Simulation summary

monoclinic Cd7ZnSe5Te3 [Pm], neutral antisite Zn on the Te sublattice (Zn_Te) (site 3 of 3), 32-atom simulation cell, with respect to the elemental phases; DFT (LDA) (remark: doubtful: it includes the strain energy of another functional's geometry); E_f: 3.38 eV